- PbZrO4 (I41md): r2SCAN meta-GGA wavenumber of the most intense Raman band 376 cm-1, area % of the strongest Raman peak 25, Raman efficiency of the strongest peak 500 ×10⁻⁹ per cm per sr, total Raman efficiency S_tot 2000 ×10⁻⁹ per cm per sr, average electronic dielectric constant 5.47
- ZnTiN2 (Pna21): r2SCAN meta-GGA wavenumber of the most intense Raman band 619 cm-1, area % of the strongest Raman peak 29, Raman efficiency of the strongest peak 810 ×10⁻⁹ per cm per sr, total Raman efficiency S_tot 2700 ×10⁻⁹ per cm per sr, average electronic dielectric constant 7.25
- LaV3O9 (P2_1/m, no. 11): r2SCAN meta-GGA wavenumber of the most intense Raman band 994 cm-1, area % of the strongest Raman peak 22, Raman efficiency of the strongest peak 550 ×10⁻⁹ per cm per sr, total Raman efficiency S_tot 2500 ×10⁻⁹ per cm per sr, average electronic dielectric constant 4.30
- CaSnO3 (R-3): r2SCAN meta-GGA wavenumber of the most intense Raman band 624 cm-1, area % of the strongest Raman peak 56, Raman efficiency of the strongest peak 140 ×10⁻⁹ per cm per sr, total Raman efficiency S_tot 250 ×10⁻⁹ per cm per sr, average electronic dielectric constant 3.58
- Ba2Ag2SeSF2 (P4mm, no. 99): r2SCAN meta-GGA wavenumber of the most intense Raman band 66 cm-1, area % of the strongest Raman peak 38, Raman efficiency of the strongest peak 390 ×10⁻⁹ per cm per sr, total Raman efficiency S_tot 1000 ×10⁻⁹ per cm per sr, average electronic dielectric constant 4.88
- ScSbS3 (P21/m): r2SCAN+rVV10 and r2SCAN wavenumber of the most intense Raman band 249 cm-1, area % of the strongest Raman peak 18, Raman efficiency of the strongest peak 3800 ×10⁻⁹ per cm per sr, total Raman efficiency S_tot 22000 ×10⁻⁹ per cm per sr, average electronic dielectric constant 8.15
- Zn2SiO4 (R-3, no. 148): r2SCAN meta-GGA wavenumber of the most intense Raman band 871 cm-1, area % of the strongest Raman peak 45, Raman efficiency of the strongest peak 22 ×10⁻⁹ per cm per sr, total Raman efficiency S_tot 49 ×10⁻⁹ per cm per sr, average electronic dielectric constant 2.97
- AgIn4GaSe8 (P-42m, no. 111): r2SCAN+rVV10 and r2SCAN wavenumber of the most intense Raman band 159 cm-1, area % of the strongest Raman peak 22, Raman efficiency of the strongest peak 3400 ×10⁻⁹ per cm per sr, total Raman efficiency S_tot 16000 ×10⁻⁹ per cm per sr, average electronic dielectric constant 7.18
- MgZrN2 (I41/amd): r2SCAN meta-GGA wavenumber of the most intense Raman band 534 cm-1, area % of the strongest Raman peak 63, Raman efficiency of the strongest peak 2700 ×10⁻⁹ per cm per sr, total Raman efficiency S_tot 4200 ×10⁻⁹ per cm per sr, average electronic dielectric constant 8.04
- Cu2MgSiTe3S (Cm): r2SCAN+rVV10 and r2SCAN wavenumber of the most intense Raman band 231 cm-1, area % of the strongest Raman peak 30, Raman efficiency of the strongest peak 5800 ×10⁻⁹ per cm per sr, total Raman efficiency S_tot 19000 ×10⁻⁹ per cm per sr, average electronic dielectric constant 8.49
- sillenite-type Bi12GeO20: r2SCAN meta-GGA wavenumber of the most intense Raman band 328 cm-1, area % of the strongest Raman peak 22, Raman efficiency of the strongest peak 730 ×10⁻⁹ per cm per sr, total Raman efficiency S_tot 3300 ×10⁻⁹ per cm per sr, average electronic dielectric constant 5.67
- Ga2S3 (I4_1md, no. 109): r2SCAN+rVV10 and r2SCAN wavenumber of the most intense Raman band 306 cm-1, area % of the strongest Raman peak 51, Raman efficiency of the strongest peak 640 ×10⁻⁹ per cm per sr, total Raman efficiency S_tot 1300 ×10⁻⁹ per cm per sr, average electronic dielectric constant 4.69 [measured: Ga2S3 (γ, F-43m): electronic permittivity = 5.8 (298 K, infrared reflectivity)]